First-principles data

| formula | symmetry | method | remark | bulk over shear modulus | longitudinal sound speed [km/s] | transverse sound speed [km/s] | mean sound speed [km/s] | Debye temperature [K] | minimum lattice thermal conductivity [W/(m K)] |
|---|---|---|---|---|---|---|---|---|---|
| LaMnNi4 | Cmmm | r2SCAN | metallic, and in good metals electrons carry most of the heat | 2.41 | 4.97 | 2.57 | 2.88 | 349 | 0.93 |
| EuCu2 | Imma | r2SCAN | metallic, and in good metals electrons carry most of the heat | 2.32 | 3.44 | 1.80 | 2.01 | 224 | 0.55 |
| LiAlB2O5 | C2/c, no. 15 | r2SCAN | - | 2.39 | 6.52 | 3.38 | 3.78 | 503 | 1.5 |
| ThB12H12 | Cc | r2SCAN | - | 1.65 | 3.14 | 1.82 | 2.02 | 280 | 0.82 |